We ran WC on the (001) surface of NiTa2O6 in P42/mnm (18.0 Å film) and found that its ionisation energy is 6.23 eV.
We ran HSE06 hybrid DFT on LaScO3(11-20) surface in P-6m2 (8.9 Å thick film) and found that its ionisation energy is 5.57 eV.
We ran DFT-LDA on KBH4(001) surface in P42/nmc (9.8 Å thick film) and found that its ionisation energy is 6.68 eV.
We ran HSE12s on the (11-20) surface of Cs2PdTeO6 in P-3m1 (9.6 Å film) and found that its ionisation energy is 7.50 eV.
We ran HSE06 hybrid DFT on the (110) surface of CaSiN2 in I-42d (7.4 Å film) and found that its ionisation energy is 5.09 eV.
We ran HISS on a sheet of InSbSe in Pm (4 layers) (remark: doubtful) and found that its ionisation energy is 4.34 eV.
We ran r2SCAN meta-GGA on the (110) surface of ZrSnTe4 in Imma (8.4 Å film) and found that its ionisation energy is 5.53 eV.
We ran DFT-LDA on a sheet of TiSn3S7Se in Pm (2 layers) and found that its ionisation energy is 6.25 eV.
We ran r²SCAN+D4 on NaBeSb(11-20) surface in P63/mmc (8.3 Å thick film) and found that its ionisation energy is 4.79 eV.
We ran DFT (PBEsol) on SrMnF6(11-20) surface in R-3m (10.7 Å thick film) and found that its ionisation energy is 8.06 eV.
When ordered In0.2Ga0.8P0.2Sb0.8(11-20) surface in R3m (6.4 Å thick film) is calculated with DFT (PBEsol), the ionisation energy is 4.76 eV.
We ran r²SCAN+SOC on the (100) surface of Ba2TiSe4 in I4/mmm (12.3 Å film) (remark: doubtful: the cell's symmetry or starting geometry may have kept it from a lower structure) and found that its ionisation energy is 4.40 eV.
When a 2D form of In3Ga3SeTe5 in Cm (2-layer) is calculated with r²SCAN+D4 (remark: doubtful), the ionisation energy is 5.15 eV.
When PbHfO3(11-20) surface in R-3 (8.5 Å thick film) is calculated with DFT (PBEsol), the ionisation energy is 6.00 eV.
We ran HISS on the (100) surface of K2CuNbSe4 in Fddd (7.1 Å film) and found that its ionisation energy is 3.99 eV.
We ran DFT-LDA on ordered PbSnS0.5Se1.5(110) surface in P4mm (9.0 Å thick film) and found that its ionisation energy is 4.50 eV.
We ran mTASK on a 2D form of In2Te5 in C2/m (1L nanosheet) and found that its ionisation energy is 5.16 eV.
When the (100) surface of CaMgP in I4/mmm (4.1 Å film) is calculated with TASK, the ionisation energy is 2.86 eV.
When perovskite YScO3(001) surface (10.8 Å thick film) is calculated with TM, the ionisation energy is 5.58 eV.
When KLi2Sb(010) surface in Pmmn (14.0 Å thick film) is calculated with r²SCAN+rVV10, the ionisation energy is 3.16 eV.
We ran r²SCAN+D3(BJ) on foordite SnNb2O6(001) surface (8.3 Å thick film) and found that its ionisation energy is 7.02 eV.
When Pb2CdSe3(10-10) surface in P-3m1 (10.9 Å thick film) is calculated with vdW-DF-C09, the ionisation energy is 4.93 eV.
When Si2CGe(100) surface in Fmm2 (3.5 Å thick film) is calculated with TM, the ionisation energy is 4.68 eV.
When ZnSb2(001) surface in P21/c (12.9 Å thick film) is calculated with r2SCAN meta-GGA, the ionisation energy is 5.01 eV.
When the (10-10) surface of AlSiO3 in P-31m (12.3 Å film) is calculated with HISS, the ionisation energy is 7.20 eV.
We ran r2SCAN meta-GGA on the (110) surface of Ca4AgCuN2 in Amm2 (5.7 Å film) and found that its ionisation energy is 2.95 eV.
When a 2D form of ordered Hf0.25Zr0.25Ti0.5Se2 is calculated with SCAN, the ionisation energy is 5.58 eV.
We ran HSE12s on a 2D form of ZrSnSe4 in P21/m (2-layer) and found that its ionisation energy is 6.52 eV.
We ran r²SCAN+D3(BJ) on CdGaSbTe(11-20) surface in R3m (6.6 Å thick film) and found that its ionisation energy is 5.16 eV.
We ran WC on Be2Zn3SSe4(010) surface in Cm (7.6 Å thick film) and found that its ionisation energy is 5.88 eV.
We ran HSE06 hybrid DFT on In2AlAsSb2(100) surface in I-4m2 (8.8 Å thick film) and found that its ionisation energy is 5.07 eV.
We ran r²SCAN+D3(BJ) on the (11-20) surface of Na2ScO6I in R-3 (8.2 Å film) and found that its ionisation energy is 6.52 eV.